DFT results

With r2SCAN meta-GGA, we obtain for Hf2GaBi3 (P-4m2) (at 3 GPa) a lattice constant a of 4.002 Å, a lattice constant c of 8.739 Å, a density of 12.50 g/cm³, a mean distance to the nearest neighbour of 2.956 Å and a mean distance from the Bi site to its first shell of neighbours of 3.157 Å.
Calculations on Ti₃Mo₃Ge₂Si (P-62m, no. 189) with r2SCAN meta-GGA yield a lattice constant a of 6.997 Å, a lattice constant c of 3.270 Å, a density of 7.243 g/cm³ and a mean distance to the nearest neighbour of 2.561 Å.
Calculations on Co₂Zn₂Ge (P-3m1, no. 164) with r2SCAN meta-GGA yield a lattice constant a of 3.936 Å, a lattice constant c of 4.944 Å, a density of 8.042 g/cm³, a mean distance to the nearest neighbour of 2.397 Å, a shortest distance from Co to its first shell of neighbours of 2.348 Å and a longest distance from Co to its first shell of neighbours of 2.611 Å.
With r2SCAN meta-GGA, we obtain for SrFeCoSi₂ (I-4m2, no. 119) (+2.25% biaxial strain in the (001) plane) a lattice constant a of 4.065 Å, a lattice constant c of 10.37 Å, a density of 5.011 g/cm³, a mean distance to the nearest neighbour of 2.469 Å, a shortest distance from Co to its first shell of neighbours of 2.265 Å and a longest distance from Co to its first shell of neighbours of 2.265 Å.